At the r2SCAN meta-GGA level, Rh replacing In (Rh<sub>In</sub>) in zinc-blende InP (space group F-43m) (total spin moment of 1 μB in the +1 charge state and 2 μB in the 0 charge state) (remark: the spin is unsure; such barriers missed their lab check, and real ones can be far lower) shows a nonradiative electron capture barrier in the Marcus approximation, charge state +1 before capture of 0.40 eV and a Marcus hole-capture barrier, q = 0 of 0.14 eV.

According to HISS, Ni replacing Ti (Ni<sub>Ti</sub>) in anatase (TiO<sub>2</sub>) (total spin moment of 1 μB in the +1 charge state and 0 μB in the 0 charge state) (remark: the same atoms are lower as another defect; the host itself traps this carrier about as well; this method missed its lab check) has a charge-state transition level (+/0) referenced to the VBM of 1.40 eV and a charge-state transition level (+/0) under the CBM of 3.07 eV.